Simulation summary

According to rev-vdW-DF2, an ordered monolayer of the carboxylic acid C11H5F17O2 (R-COOH → RCOO* + ½ H2, R = 1H,1H,2H,2H-perfluorodecyl) on bare Co(0001) surface (areal density 3.81 nm⁻², 2-molecule supercell) (remark: this kind of calculation missed its lab check; such tilts were far too large) has an average tilt of the tails away from the perpendicular to the surface of 28 deg.
According to r2SCAN molecular dynamics, one impact of a neutral 35 eV Ar atom on Mo(110), with half a layer of O in threefold hollows (2×1) (incident along the normal, aimed at a point 0.1 Å from the highest Mo atom, on a line that passes 1.77 Å from O 1.1 Å above the top and 1.78 Å from O 1.1 Å above the top, slab at 0 K, depths below the host's highest atom, negative above it) (remark: one trajectory, not a mean) has a projectile depth at 33.9 fs of -1.54 Å, a projectile depth at 43.3 fs of -2.02 Å, a projectile depth at 52.4 fs of -2.51 Å, a projectile depth at 61.5 fs of -3.00 Å, a projectile depth at 79.6 fs of -3.99 Å and a projectile depth at 88.6 fs of -4.49 Å.
According to r2SCAN-D4/SMD//B3LYP-D4, the aqueous cleavage of the Si-O bond of Si(CH3)2(OH)-OH (a cluster model of a low-k organosilicate) by OH⁻ (associative attack at 1 molar etchant, with 3 more water molecules included explicitly) (remark: this method missed its lab check; the change with temperature is unreliable) has a log10 k (Eyring, per bond, k in s⁻¹, 80 °C, 1 M etchant) of 2.2.
At the HSE06 + one-dimensional multiphonon theory level, a Tc<sub>Al</sub> center in wurtzite aluminum nitride (P6<sub>3</sub>mc, No. 186) (μ<sub>tot</sub>(q = -1) = 5 μB, μ<sub>tot</sub>(q = -2) = 4 μB) (remark: such values missed their lab check badly, and real capture can be far faster) shows a σ<sub>n</sub> (direct multiphonon, 300 K, q = -1) of 2.8e-17 cm², a σ<sub>n</sub> (direct multiphonon, 150 K, q = -1) of 7.3e-18 cm², a σ<sub>n</sub> (direct multiphonon, 450 K, q = -1) of 4.9e-17 cm², an electron capture coefficient C<sub>n</sub> at 300 K by direct multiphonon capture, initial charge state -1 of 5.9e-10 cm³/s and an apparent activation energy for thermally activated electron capture, from σ<sub>n</sub>(T) near 300 K, capture at charge -1 of 0.04 eV.
At the r2SCAN+rVV10 on rev-vdW-DF2 geometries level, an ordered monolayer of the phosphonic acid C6H7O3P (R-PO(OH)2 → RPO3H* + ½ H2, R = phenyl) on bare CoSi2(111), ending in a Si-Co-Si trilayer (areal density 3.28 nm⁻², 2-molecule supercell) (remark: not checked against measurements) shows a WF of the uncoated surface of 5.34 eV.
According to B2GP-PLYP-D3(BJ)//ωB97X-D3(BJ), the NiPr<sub>2</sub>⁻ + GaCl<sub>2</sub> fragmentation channel in DEA to gaseous GaCl<sub>2</sub>(NiPr<sub>2</sub>) (remark: not checked against measurements) has a thermochemical threshold at 0 K of 2.53 eV.
According to r2SCAN meta-GGA, an O atom (bonded to 4 In at 2.13 to 2.20 Å) in amorphous In-Ga-O with In:Ga = 3:1 (defect-free, melt-quenched sample 7) (remark: such values missed their lab check; a learned potential made the glass; the sign means little, as η is near 1) has a ¹⁷O quadrupole coupling C_Q (eQV_zz/h) of 1.16 MHz and an asymmetry η<sub>Q</sub> of the quadrupole coupling tensor of 0.92.
According to HSE06 hybrid DFT, the F<sub>C</sub>–Sc<sub>Si</sub> complex in 4H-silicon carbide (P6<sub>3</sub>mc, No. 186) (4H polytype, charge -1, spin 1/2, on the hexagonal site of Si and the quasi-cubic site of C, about Cs symmetry, nucleus: Si with 4 C at 1.88 to 1.90 Å, 5.18 Å from the atom with the most spin, mean of 2 alike) (remark: the isotropic part lacks core polarization) has a ²⁹Si isotropic hyperfine coupling constant of -28.7 MHz and a ²⁹Si anisotropic hyperfine parameter b (with A∥ = a + 2b) of -2.04 MHz.
At the r2SCAN on HSE06 geometries level, Y on Zr's site next to a vacancy of O in HfZrO4 (Pc) (polar orthorhombic phase, Hf and Zr in alternate (001) planes, charge +2, spin 1/2, on the O site with 1 Hf and 2 Zr at a mean 2.11 Å, about C1 symmetry, nucleus: Y with 7 O at 2.18 to 2.79 Å, part of the defect, 2.35 Å from the atom with the most spin) (remark: the isotropic part lacks core polarization) shows an A<sub>iso</sub>(⁸⁹Y) of 0.99 MHz and an A<sub>dip</sub>(⁸⁹Y) (A∥ = A<sub>iso</sub> + 2A_dip) of -0.67 MHz.
According to vdW-DF2, aniline adsorbed on bare WC(0001), ending in W (coverage 1.14 per nm², intact) has a closest bonding distance of adsorbate C to surface W of 2.35 Å.
At the r2SCAN molecular dynamics level, one impact of a neutral 50 eV Ar atom on single-silanol α-cristobalite SiO<sub>2</sub>(101) (4.9 nm⁻²) dosed with 2.5 nm⁻² HF (impacting along the normal, with in-plane distances of 1.30 Å from O (1.1 Å below the surface top) and 0.26 Å from Si (2.1 Å below the surface top), at 0 K) (remark: one trajectory, not a mean) shows an E<sub>kin</sub> of the remaining atoms at the final time step (473 fs) of 5.55 eV, an end-of-run PE gain (after 473 fs) of 12.27 eV and an energy transferred to the surrounding solid, modelled by damping, over the full 473 fs trajectory of 31.56 eV.
According to HSE06 hybrid DFT, N on C's site with added H near the interface of nitrided SiO2 on the polar faces of 4H-SiC (nitrided SiO<sub>2</sub>/4H-SiC interface 1 (Si face, (0001)), 1.4 Å into the 4H-SiC) (remark: one site in one model; its depth differs with its charge; not checked against measurements) has a reaction energy ΔE for passivation with H<sub>2</sub> molecules as the atom reservoir (ΔE < 0 if exothermic, E<sub>F</sub> at midgap in 4H-SiC) of 0.63 eV.
At the RPBE ΔSCF on r2SCAN+rVV10 geometries level, a surface O atom (bonded to 3 Ru, and to Si of the adsorbate; 0.1 Å above the adsorbate-free surface's top heavy atom) beside intact adsorbed SiI4 on Ru(0001) with a quarter monolayer of atomic oxygen adsorbed at hcp hollows in a (2×2) arrangement (coverage 0.99 × 10¹⁴ cm⁻²) (remark: its lab check passed, but had no case like this; at best metastable, as a reacted form is lower) shows an O 1s binding energy (referenced to the Fermi level, calibrated to one measured line) of 531.36 eV.
According to ωB97M-V/SMD//B3LYP-D4 with no outer waters, the aqueous conversion of [Cu(C3H4N2)2(OH)(H2O)2]⁺ (square pyramidal, doublet, ligand bound by 2 ring N, protonated at ring N ×2) to [Cu(C3H4N2)2(OH)(H2O)]⁺ (square planar, doublet, ligand bound by 2 ring N, protonated at ring N ×2) (balanced by liquid water; ligand, in any protonation state: pyrazole) (remark: not checked against measurements) has a ΔG° at 25 °C of 5.1 kJ mol⁻¹.
According to rev-vdW-DF2, the reaction Rh(EtCp)(cod)* + O* → Rh(cyclo[CH2CH2CHCHCH2CHCHCH])(EtCp)* + OH* on Rh(111) precovered with 7.6 O per nm² (1.57 nm² cell, cod: 1,5-cyclooctadiene) (remark: this method missed its lab check on clean surfaces' barriers; the layer has a lower arrangement that the search missed; the layer rearranges into a higher form than its reference, and a lower one may exist; the search may have missed a lower arrangement of the layer; it binds differently on the clean surface; the clean surface's cell may differ in width) has a change in transition-state energy from the clean surface, with both energies relative to the gas of 0.56 eV.
At the r2SCAN+rVV10 level, a shorted metal-ferroelectric-metal structure of Pca2_1 HfO<sub>2</sub>(001) with Mo(110) as top and bottom electrodes (8 cation planes thick, bcc Mo strained to fit the film, abrupt single-domain model, polarization counted from cubic fluorite, with 1 O added for each outermost cation at its top interface, polarized toward the top interface, at the interface that the polarization points toward) (remark: not checked against measurements) shows a distance between the film's outermost cation plane and the first electrode plane of 2.73 Å, a Δz<sub>buckling</sub> (first electrode layer) of 0.54 Å, a QTAIM charge per unit area on the closer half of the electrode of 6.98 e/nm², an average net Bader charge of the outermost O in the film of -1.23 e and a maximum vertical offset Δz of the film's O from its outermost cations (positive toward the electrode) of 1.30 Å.
According to PBEsol with a finer k-mesh on r2SCAN+rVV10 geometries, (0001)-oriented wurtzite Al<sub>0.86</sub>Sc<sub>0.14</sub>N between shorted (111)-oriented nickel electrodes (8 cation layers thick, ordered alloy with minority cations in zigzag chains, fcc Ni strained to match the film, abrupt interfaces, single domain) (remark: the same calculation in HSE06 missed its lab check) has a φ<sub>Bn</sub> at the interface where P points from the electrode into the film of 1.73 eV, a Φ<sub>n</sub> (P pointing toward the interface) of 1.98 eV, a hole barrier Φ<sub>h</sub> at the interface with negative bound polarization charge of 1.68 eV and a p-type SBH (polarization into the interface) of 1.43 eV.
According to HISS, Ge dangling bond back-bonded to two Ge and one O near the Al<sub>2</sub>O<sub>3</sub>/Ge(001) interface (0.3 Å into the Ge from interface 2, the lower (001) face of Ge against Al2O3, total charge 0, reaction: Ge-H + H2O → Ge-OH + H2) (remark: one path at one site in one model; not checked against measurements) has an IS energy vs. isolated neutral passivated site + H<sub>2</sub>O(g) of 0.39 eV, an E(TS) w.r.t. isolated passivated site (q = 0) + gas-phase H<sub>2</sub>O of 2.33 eV and an energy of the reaction end point, taking the isolated charge-neutral passivated site plus H<sub>2</sub>O(g) as zero of 1.38 eV.
At the ωB97M-V/SMD//B3LYP-D4 level, the reaction in which H<sub>2</sub>O<sub>2</sub> in water oxidizes the indium–arsenic bond of the InAs model cluster In(OH)<sub>2</sub>(H<sub>2</sub>O)-AsH<sub>2</sub> (multistep oxidation pathway, [etchant] = 1 M, without additional explicit water) (remark: this method missed its lab check; probably too high, as this functional overestimates saddles with a long O-O bond; includes the metal's uptake of water; the metal may hold too few waters) shows a Gibbs energy of the first transition state relative to the separated reactants (As-O forms, O-O breaks and H transfer, 25 °C) of 127.8 kJ/mol.
At the HSE06 hybrid DFT level, interstitial H near the interface of GeO2 on Ge(001) (2.5 Å into the Ge from interface 2, bonded to 1 O at charge +1, bonded to 1 Ge at charge -1) (remark: one site in one model; a metastable level; includes a wider rearrangement of the stack; not converged with the cell's size; its depth differs with its charge; this method missed its lab check) shows a thermodynamic charge-state transition energy (+1/0) from the top of the germanium valence band of 0.52 eV, a (+1/0) charge transition level below the CBM of Ge of 0.15 eV, a thermodynamic charge-state transition energy (+1/0) measured from the valence band top of amorphous GeO<sub>2</sub> of 3.69 eV and a CTL (+1/0) depth below the a-GeO<sub>2</sub> CBM of 1.49 eV.
At the PBEsol at r2SCAN's lattice level, the Si<sub>Hf</sub>–Ti<sub>Hf</sub> complex in hafnium oxide (Pca2<sub>1</sub>, No. 29) (charge state 0, C1 symmetry) shows an average distance between the defect Si atom and 3 neighboring O atoms of 1.756 Å.
According to DFT (PBEsol), a V adatom on Au(100) (remark: the same calculation in r2SCAN+rVV10 missed its lab check on barriers) has a hopping diffusion barrier E<sub>hop</sub> along the lowest-barrier direction of 1.021 eV and a surface exchange barrier of 0.219 eV.
According to HSE06 on r2SCAN geometries, interstitial F at the perfect 60° dislocation in silicon (Fd-3m, No. 227) (Burgers vector 1/2⟨110⟩, line along ⟨110⟩, glide plane (111), core structure: glide set, with a 5/7 ring and its core atoms paired along the line, one defect per 15.4 Å of line) (remark: not checked against measurements) has a most stable charge state at the dislocation core with the Fermi level at mid-gap of 1 e, a most stable charge state in the bulk with the Fermi level at mid-gap of 1 e and a charge transition level ε(+1/-1) in the bulk, relative to the VBM of 0.83 eV.
At the ωB97X-D3(BJ) level, gaseous Ru(N(CH3)2)F4 shows a μ of 6.29 D.
According to RPBE//r2SCAN+rVV10, the ligand transfer Cl* + Sn(acac)2 → acac* + SnCl(acac), which hands acac to a top Cu atom (originally bonded to 3 Cl) on (110) surface of CuCl (surface area of 1.60 nm² per cell) (remark: not checked against measurements; the whole slab distorted, so it may not be the real surface) has an adsorption energy before reaction (negative if bound) of 0.23 eV, a reaction energy with products still adsorbed, relative to the separated reactants of 1.26 eV and a reaction energy ΔE = E(separated products) − E(separated reactants), lowest-energy surface structure found of 0.74 eV.
At the rev-vdW-DF2 level, N<sub>2</sub>H<sub>4</sub>* dissociation into NH<sub>2</sub>NH* + H* on the Ir(111) surface at an acac coverage of 3.1 nm⁻² (1.61 nm² cell, acac: acetylacetonate) (remark: this method missed its lab check on clean surfaces' barriers; the layer has a lower arrangement that the search missed; the barrier may be too high, as the path starts above the reactants' lowest state; the search may have missed a lower arrangement of the layer; any barrier to entering the layer is left out) shows a transition-state energy relative to the gas-phase reactant of -0.66 eV.
According to r2SCAN ΔSCF, an O atom (neighbours Ga at 1.88 Å (which has 4 O), Zn at 1.99 Å (4 O), Zn at 2.01 Å (4 O), Zn at 2.02 Å (4 O); 2.99 Å from the defect) at an O vacancy holding one H (charge +1; as H on metal; the missing O was bonded to 2 Ga and 1 Zn; nearest metals Ga at 1.8 Å, Zn at 2.2 Å, Ga at 2.9 Å, Zn at 3.1 Å and Zn at 3.2 Å) in amorphous In-Ga-Zn oxide (In:Ga:Zn = 1:1:2) (remark: not checked against measurements; a learned potential made the glass; includes a lasting rearrangement of the glass; without the cell's charged background, about 0.2 eV higher per unit of positive charge) has an O 1s XPS binding energy shift vs. the mean over O atoms in the defect-free film of 1.15 eV.
At the PBE0-D3(BJ) on r2SCAN+rVV10 geometries level, the reaction Zn-O + H2 → Zn-H + H-O of one molecule with one Zn-O bond in amorphous InGaZnO4 (at one 1.99 Å bond picked as typical, with the attacked Zn bonded to 4 O, and the leaving O to 3 Zn and 1 In at angles of 107°, 108° and 126° to the bond) (remark: a learned potential made the glass) shows a calculated E<sub>g</sub> (Γ point, unreacted cell without the molecule) of 3.24 eV and a calculated zone-center band gap of the supercell with the intact molecule next to the reaction site of 3.31 eV.
According to RPBE//rev-vdW-DF2, an adlayer of NH3 on Al/Cu-terminated η2-CuAl(001) (axes b < c < a) (1.23 nm² cell) (remark: not checked against measurements) has an average chemisorption or physisorption energy per adsorbate at 0.8 per nm², negative if bound of -0.74 eV, an average chemisorption or physisorption energy per adsorbate at 4.1 per nm², negative if bound of -0.50 eV, an average chemisorption or physisorption energy per adsorbate at 5.7 per nm², negative if bound of -0.31 eV and an average chemisorption or physisorption energy per adsorbate at 6.5 per nm², negative if bound of -0.22 eV.
According to DD-r2SCAN, Ge on Ti's site in anatase TiO2 (I41/amd) (net spin 1 μB at charge +1 and 0 μB at charge 0) (remark: the host also self-traps holes; from an extrapolated curve; such barriers missed their lab check, and real ones can be far lower) has a classical barrier for hole capture at charge state 0 (configuration-coordinate diagram) of 0.03 eV and a Marcus barrier height for hole trapping at the defect with charge 0 of 0.04 eV.
At the r2SCAN on HSE06 geometries level, F on O's site next to F on O's site in α-Al2O3 (R-3c) (charge +1, spin 1/2, about C2 symmetry, nucleus: O with 4 Al at 1.86 to 2.03 Å, 1.86 Å from the atom with the most spin, mean of 2 alike) (remark: this charge is never the stable one; in a test radical the isotropic part was over 25% off the all-electron value) shows an isotropic ¹⁷O HFCC of -65.2 MHz and an A<sub>dip</sub>(¹⁷O) (A∥ = A<sub>iso</sub> + 2A_dip) of -4.22 MHz.
At the DD-r2SCAN level, Cd on Zr's site in monoclinic ZrO2 (P21/c) (net spin 0 μB at charge 0 and 1 μB at charge -1) (remark: a lower electronic state was found; one charge is never the lowest (negative U); one vibration describes it poorly; from an extrapolated curve; such barriers missed their lab check, and real ones can be far lower) shows an E<sub>b</sub>,n (classical, CC diagram, q = 0 before capture) of 0.00 eV and a Marcus electron-capture barrier, q = 0 of 0.04 eV.